DFT results

crystal, space group, functional, result
CsRbTa₄O₁₀F₂, I-4m2, r²SCAN, mass per unit volume 6.51 g cm⁻³; energy relative to competing phases -1 meV per atom; E_coh 6.64 eV atom⁻¹
Pd5Ge3, C2/c, r²SCAN, mass per unit volume 10.05 g cm⁻³; energy relative to competing phases 83 meV per atom; E_coh 4.43 eV atom⁻¹; D(EF) 0.33 per eV per atom